Computed values

We ran PBEsol+D3 on ZnInBiTe in R3m, No. 160 and found that its computed band gap is 0.00 eV.